Computed values

Formula  Symmetry  System  Functional  Remark  Hf-177 isotropic HFCC [MHz]  Axial part (A∥ − A_iso)/2 of the ¹⁷⁷Hf hyperfine tensor [MHz]
monoclinic hafnium dioxide  -  interstitial Ta atom (Ta_i), charge 0, spin 1/2, about C1 symmetry, nucleus: Hf with 7 O at 2.12 to 2.26 Å and 1 Ta at 2.64 Å, 2.64 Å from the atom with the most spin  r²SCAN on HSE06 geometries  hardly checked against measurements for such a metal; the orbital term is left out, and may be large; the isotropic part lacks core polarization  79.8  10.8
hafnium zirconate (HfZrO4)  Pc, monoclinic  Ga-for-Hf substitution (Ga_Hf), polar orthorhombic phase, Hf and Zr in alternate (001) planes, charge +1, spin 1, about C1 symmetry, nucleus: Hf with 7 O at 2.02 to 2.23 Å, 3.76 Å from the atom with the most spin  r²SCAN on HSE06 geometries  a lower, rearranged state exists; the isotropic part lacks core polarization  -12.2  -0.30